bare (100)-oriented MgO surface, ordered monolayer of the thiol C18H38S (R-SH → RS* + H*, R = octadecyl, H* on a surface anion) by BEEF-vdW on rev-vdW-DF2 geometries (remark: not checked against measurements; a small difference, which magnifies errors; at one density or more, protons moved, so the layer isn't quite the equation's product) → reaction energy per additional molecule as coverage goes from 3.25 to 3.79 nm⁻² (negative if favourable) -1.4 eV, reaction energy per additional molecule as coverage goes from 3.79 to 4.55 nm⁻² (negative if favourable) -1.0 eV
H-terminated Ge(111) (one H per surface Ge atom), etch step (*Ge)GeH3 → *GeH + GeH2(g) (GeH2 leaving; once the site has reacted with 2 H2), in-plane cell area of 1.25 nm² by r2SCAN+rVV10 (remark: the saddle covers only part of the step) → Ge-H distance at the transition state (a bond that the reaction forms) 2.24 Å, germanium–hydrogen separation in the transition state for the bond that breaks 1.54 Å, TS bond distance of the Ge–Ge bond cleaved in the reaction 2.84 Å, lower limit of the transition-state imaginary vibrational frequency 619 cm⁻¹
anatase O2Ti in No. 141, Cu dopant on a Ti site (CuTi), spin magnetic moments of 2 and 1 μB in charge states -1 and -2, respectively by r2SCAN meta-GGA (remark: such values missed their lab check) → energy released on relaxing charge state -1 from the equilibrium geometry of charge state -2 to its own 0.96 eV, S (q = -1, from the q = -2 geometry) 20, effective mode energy in charge state -1, one-dimensional -1/-2 configuration coordinate 40 meV, energy released on relaxing charge state -2 from the equilibrium geometry of charge state -1 to its own 0.76 eV, S (q = -2, from the q = -1 geometry) 20, effective mode energy in charge state -2, one-dimensional -1/-2 configuration coordinate 30 meV
amorphous In-Ga-Zn oxide (In:Ga:Zn = 3:2:1), O atom (bonded to 1 In and 2 Ga; 2.35 Å from the defect) at an O vacancy holding one H (charge -1; as H on metal; the missing O was bonded to 1 In, 1 Ga and 2 Zn; nearest metals Ga at 1.8 Å, Zn at 2.1 Å, In at 2.4 Å, Zn at 2.7 Å and Ga at 3.2 Å) by LAK on r2SCAN geometries (remark: such values missed their lab check; a learned potential made the glass; it may ionize in a larger cell; metals trap two of the electrons, and in HSE06 such forms are almost never as stable as charge +1) → oxygen-17 quadrupolar coupling C_Q -4.76 MHz
amorphous Hf0.5Zr0.5O2/amorphous SiO2 heterostructure, O vacancy (charge +2; 0.3 Å into the amorphous Hf0.5Zr0.5O2 from the interface; nearest its centre are O at 1.5 Å, Zr at 2.0 Å and Si at 2.1 Å) in a stack by PBEsol on HSE06 geometries (remark: atoms' shifts narrowly missed their lab check; one small model of the interface; includes a wider rearrangement of the stack; atoms move off their sites) → initial-state O 1s binding energy shift due to the defect, for a single atom 1.5 Å from the defect centre 2.88 eV, initial-state Zr 3d binding energy shift due to the defect, for a single atom 2.0 Å from the defect centre 1.08 eV, initial-state Si 2p binding energy shift due to the defect, for a single atom 2.1 Å from the defect centre 1.63 eV, initial-state O 1s binding energy shift due to the defect, for a single atom 2.4 Å from the defect centre 0.90 eV, initial-state O 1s binding energy shift due to the defect, for a single atom 2.6 Å from the defect centre 0.95 eV, initial-state O 1s binding energy shift due to the defect, for a single atom 2.7 Å from the defect centre 1.02 eV
cation-codoped polar orthorhombic ZrO2 containing La (6.25% of cation sites) and Mo (3.12% of cation sites), zero external stress, single Zr29La2MoO64 SQS cell, concerted ferroelectric switching by O migration across the cation layers via Pbcm by r2SCAN+rVV10 (remark: this method missed its lab check; real films switch at far lower fields) → forward-switching intrinsic Ec, from the steepest gradient of the energy–polarization path 13.4 MV/cm, intrinsic coercive field from the maximum slope of the switching path, backward 13.2 MV/cm
β-N4Si3, Si–Mg complex (SiN–MgSi), charge 0, spin 1/2, on the N site with 3 Si at a mean 1.73 Å, about Cs symmetry, nucleus: N with 3 Si at 1.72 to 1.77 Å, 4.57 Å from the atom with the most spin by DD-PBE0 on HSE06 geometries → a_iso(¹⁴N) 39.2 MHz, ¹⁴N dipolar HFCC A_dip (A∥ = A_iso + 2A_dip) 4.16 MHz, ¹⁴N NQCC -2.01 MHz, spin density integrated over the atom's Voronoi cell 0.089 electrons
zinc-blende ZnS(110), with one H2S for each top Zn, a third of them split into SH and H, surface S atom (bonded to 2 H; donating 2 H bonds to S; 1.9 Å above the adsorbate-free surface's top heavy atom) beside reacted EtSH (bonded to the surface, from which H2S came loose), coverage 0.82 per nm² by PBEsol ΔSCF on r2SCAN+rVV10 geometries (remark: its lab check passed, but had no case like this; the surface is metastable, as it has a lower form; other products may be lower) → binding energy Eb of the sulfur 2p3/2 level with respect to the vacuum level of the surface without adsorbates (calibrated to one measured line) 168.05 eV, S 2p3/2 binding energy shift relative to the substrate peak 1.57 eV
c-Si, interstitial vanadium atom adjacent to Au at a substitutional site, charge +1, spin 1/2, about C2v symmetry, nucleus: V with 9 Si at 2.43 to 2.77 Å and 1 Au at 2.75 Å, part of the defect and with the most spin by DD-PBE0 on HSE06 geometries (remark: transition-metal guests' couplings missed their lab check; the ground state is unsure; may be spin-contaminated; the orbital term is left out, and may be large) → isotropic part of the ⁵¹V A tensor -137 MHz, A_dip(⁵¹V) (A∥ = A_iso + 2A_dip) 28.8 MHz
bare AlN(10-10), F atom (in F4Mo; bonded to Mo) of reacted MoF6 (split into F4Mo (on Al and N) and 2 × F (on Al)), coverage 1.08 per nm² by r2SCAN ΔSCF on r2SCAN+rVV10 geometries (remark: not checked against measurements; other products may be lower; less sure, as electrons probably drifted into a level that the hole pulls down) → F 1s XPS chemical shift referenced to the F atom bonded to Mo in the free MoF6 molecule -3.46 eV, screening contribution to the F 1s binding energy shift with respect to F bound to Mo in gaseous MoF6 -2.12 eV
atomic O on ferromagnetic Ni(111) facets, weakest-bound of 2 O_ads per cell (4.2 nm⁻²), lowest-energy site, the rest coadsorbed by rev-vdW-DF2 → frequency ν of the softest of the three localized O modes with the host held fixed 391 cm⁻¹, middle of the three vibrational frequencies of O (host atoms fixed) 396 cm⁻¹, ν_max(O) (highest of 3 modes, fixed host) 484 cm⁻¹
gas-phase reaction HfCl4 + Si(CH3)(OSiH3)3 → Hf(CH3)Cl3 + SiCl(OSiH3)3, second reactant: a molecular model of a methyl; surface modeled: a low-k organosilicate by ωB97X-D3(BJ) → ΔS_rxn at 298 K and 1 bar 34.1 J/(mol K)
bare Pt(111), C atom (in C2H5; bonded to 2 H and C, and to Pt of the surface; one of 2 alike) of the adsorbed product of the step ZnEt* → Zn* + Et* (earlier: ZnEt2 dissociates at its bond to Et), coverage 0.94 per nm² by r2SCAN ΔSCF on r2SCAN+rVV10 geometries (remark: its lab check passed, but had no case like this; the program warned about the relaxation's electronic state; the product may have lower forms) → C 1s core-level binding energy relative to EF (calibrated against one experimental peak) 283.23 eV
monoclinic HfO2, Zr–Y complex (ZrHf–YHf), charge -1, atom: Zr with 7 O at 1.99 to 2.27 Å, part of the defect by HSE06 ΔSCF on r2SCAN geometries (remark: such values missed their lab check, which had only other elements) → Zr 3d BE shift referenced to the zirconium-on-hafnium defect with charge 0 -0.33 eV
hexagonal La2O3, vacancy–Zr complex (VO–ZrLa), charge 0, spin 1/2, on the O site with 4 La at a mean 2.39 Å, about Cs symmetry, nucleus: La with 7 O at 2.36 to 2.69 Å, 3.99 Å from the atom with the most spin, mean of 2 alike by DD-PBE0 on HSE06 geometries (remark: this charge is never the stable one) → spin density integrated over the atom's Voronoi cell 0.005 electrons
gas-phase ligand exchange Rh(hfac)(CO)2 + SiH2Cl2 → RhCl(CO)2 + SiH2ClOC(CF3)(CHC(CF3)(O)), hfac: hexafluoroacetylacetonate by PBE0-D3(BJ)//ωB97X-D3(BJ) (remark: not checked against measurements) → enthalpy change of the reaction at 298 K 111.2 kJ mol⁻¹
amorphous In-Zn oxide (In:Zn = 5:1), O atom (bonded to 3 In and 1 Zn; 3.44 Å from the defect) at an O vacancy holding two H (charge 0; as two H on metals; the missing O was bonded to 3 In; nearest metals In at 2.0 Å, In at 2.3 Å, In at 2.5 Å, Zn at 2.9 Å and In at 3.4 Å) by HSE06 on r2SCAN geometries (remark: such values missed their lab check; a learned potential made the glass) → oxygen-17 quadrupolar coupling C_Q 2.67 MHz
BN in No. 216, N primary knock-on atom (PKA), single 32.6 eV recoil event, 4 B nearest neighbours, 184-atom supercell at 0 K, initial velocity ~3° from [111] and 68° from the vector to one of those neighbours, aimed to miss the B atom 4.7 Å ahead by 0.2 Å by r2SCAN molecular dynamics → ΔE_pot at 2.66 fs (relative to the pristine crystal) 4.07 eV, ΔE_pot at 3.74 fs (relative to the pristine crystal) 7.10 eV, ΔE_pot at 5.44 fs (relative to the pristine crystal) 12.72 eV, ΔE_pot at 8.01 fs (relative to the pristine crystal) 20.79 eV, ΔE_pot at 12.44 fs (relative to the pristine crystal) 24.32 eV, ΔE_pot at 18.43 fs (relative to the pristine crystal) 23.21 eV
a-InGaZnO (In:Ga:Zn = 5:1:6), O atom (bonded to 3 In and 1 Zn; 3.56 Å from the defect) at interstitial H (charge +1; as a hydroxyl; nearest metals Zn at 2.5 Å, Zn at 2.5 Å, Zn at 2.5 Å, Zn at 2.6 Å and Zn at 2.8 Å) by r2SCAN meta-GGA (remark: such values missed their lab check; a learned potential made the glass; includes a lasting rearrangement of the glass) → oxygen-17 quadrupolar coupling C_Q -1.82 MHz, ηQ 0.77
substitutional P on the Si site near the Si(001) surface covered with HfO2, 3.1 Å beneath the top (001) surface of Si in contact with HfO2, interface 1 by r2SCAN meta-GGA (remark: one site in one model; shallow levels aren't counted) → stable charge q for EV ≤ EF ≤ EC of Si 1 e
Mo(110)/w-Al0.67Sc0.33N(0001)/Mo(110) capacitor in short circuit, 8 cation planes thick, ordered alloy with zigzag chains of the rarer cation, bcc Mo strained to fit the film, abrupt single-domain model, with Ru in place of the metal of the electrode's first plane at its top interface, at the top electrode by PBEsol with a finer k-mesh on r2SCAN+rVV10 geometries (remark: the same calculation in r2SCAN+rVV10 missed its lab check; an electrode reconstructed; includes any change in the interface's bonding) → Φn(P away from electrode) − Φn(P toward electrode) 0.21 eV
(Mg, Ge)-codoped GaN in the rocksalt structure (12.5% and 12.5% of cation sites, respectively), zero pressure, one Ga36Mg6Ge6N48 SQS by r2SCAN+rVV10 → effective coordination number of Ga 5.9, mean bond length at Ga sites 2.104 Å, effective coordination number of Ge 5.9, mean bond length at Ge sites 2.036 Å, effective coordination number of Mg 6.0, mean bond length at Mg sites 2.175 Å
surface-hydroxylated (0001) α-Al2O3 (areal density of bridging OH = 15.3 nm⁻²), C atom (in a molecule with no bond to the surface; bonded to H, 2 C and Ru; one of 10 alike) of intact adsorbed RuCp2, coverage = 0.73/nm2 by r2SCAN ΔSCF on r2SCAN+rVV10 geometries (remark: its lab check passed, but had no case like this) → binding energy Eb of the carbon 1s level with respect to the vacuum level of the surface without adsorbates (calibrated to one measured line) 289.22 eV
gaseous Y(NH2)(NMe2)2⁺, doublet, cation of: amidobis(dimethylamido)yttrium by ωB97X-D3(BJ) → q_Hirshfeld(Y) 0.97 e, Hirshfeld charge of the amido ligand -0.22 e, lowest charge on any dimethylamino ligand from Hirshfeld population analysis -0.10 e, highest sum of Hirshfeld atomic charges within one dimethylamido ligand 0.35 e, Hirshfeld atomic spin population of yttrium 0.01, Hirshfeld spin on NH2 0.00
polar Pca2₁ phase of HfO2 with 6.25 cat.% Eu and compensating vacancies on 1.56% of O sites, zero external stress, single Hf30Eu2O63 SQS cell, concerted ferroelectric switching by O migration across the cation layers via Pbcm by DFT (PBEsol) (remark: not checked against measurements) → activation barrier for ferroelectric switching 159.0 meV per formula unit, total energy change on polarization reversal with the dopant configuration frozen 3.7 meV per formula unit, spontaneous polarization Ps (half the switched charge along c) 66.9 μC/cm2
ferroelectric LiTaO3 in R3c, Ag on Li's site by HSE06 hybrid DFT (remark: a charge may not be stable) → ZPL energy for electron capture by the +1 charge state 3.76 eV, relaxation energy for electron capture in charge state +1 1.47 eV, average phonon energy ⟨ħω⟩ for electron trapping at a defect of charge +1 57 meV, Huang–Rhys factor S (lower bound, electron capture, q = +1) 25.7, classical barrier for electron capture by multiphonon emission at a center of charge +1 0.90 eV, Eem (radiative e⁻ capture, initial charge +1) 2.30 eV
bare Ir(111) substrate, ordered monolayer of the carboxylic acid C9H18O2 (R-COOH → RCOO* + ½ H2, R = octyl), molecules packed at 3.93 per nm², 1 to a cell by optB88-vdW on rev-vdW-DF2 geometries (remark: this kind of calculation missed its lab check; such changes were mostly too negative; noisy by about 0.05 eV) → ΔΦ -2.04 eV
(101) surface of α-cristobalite SiO2 with 4.9 Q³ silanols/nm², band of the Si-O stretch of O bonded to Hf and Si (mixed with the Hf-O stretch of O bonded to Hf and Si; one mode per cell) at the reacting site before the step O-HfCl3* + H2 → O-HfHCl2* + HCl (earlier: HfCl4 binds at O-H and loses Cl as HCl), simulation cell of 1.6 nm² by DFT (PBEsol) (remark: not checked against measurements) → IR band intensity per simulation cell (electric field along the surface normal) 310 km/mol
bare C54-phase TiSi2(001), surface Si atom (bonded to 4 Ti and Si, and to Ti of the adsorbate; 0.1 Å above the adsorbate-free surface's top heavy atom) beside reacted TiCp(NMe2)3 (split into C6H18N3Ti (on Si and Ti) and C5H5 (on Ti)), coverage = 0.64/nm2 by r2SCAN+rVV10 (remark: the thin slab distorts; the surface is metastable, as it has a lower form; other products may be lower) → smallest bonded Si–Ti distance 2.60 Å, longest Si–Ti bond length 2.99 Å, d(Si–Si) 2.60 Å, bond length between surface Si and adsorbate Ti 2.52 Å
CH3CH2CH2CH2* dissociation to CH3CH2CH2CH* and H* on Mo/Si-terminated t-MoSi2(110) by harmonic transition-state theory on r2SCAN+rVV10//rev-vdW-DF2 (remark: the same calculation in rev-vdW-DF2 missed its lab check on barriers) → log10(kf/s⁻¹) at 200 °C 7.2, log10(kf/s⁻¹) at 300 °C 8.2, log10(kf/s⁻¹) at 400 °C 8.9, base-10 logarithm of the per-site reverse rate constant in s⁻¹ at 300 °C and unit coverages 5.8
gas-phase abstraction reaction of SiH3N(CH3)2 with CF3 to give SiH3N(CH2)(CH3) and CHF3 by PW6B95-D3(BJ)//ωB97X-D3(BJ) (remark: the same calculation in ωB97M-V missed its lab check on activation energies) → H(TS) − H(separated reactants) at 298 K on the doublet (S = 1/2) surface 7.7 kJ mol⁻¹
amorphous HfO2/amorphous In2O3 heterostructure, In atom (bonded to 5 O at 2.08 to 2.31 Å and 1 S at 2.69 Å; bonded to the added S; 1.1 Å into the amorphous HfO2 from the interface) at an O vacancy with added S (charge +2; 2.6 Å into the amorphous HfO2 from the interface) in a stack by PBEsol ΔSCF on HSE06 geometries (remark: atoms' shifts narrowly missed their lab check; one small model of the interface; includes a wider rearrangement of the stack) → EB(In 3d, with defect) − EB(In 3d, same atom without defect) 0.15 eV, contribution of initial-state effects to the indium 3d XPS shift compared with the same atom without the defect 0.28 eV, final-state contribution to the In 3d core-level shift relative to the same atom without the defect -0.13 eV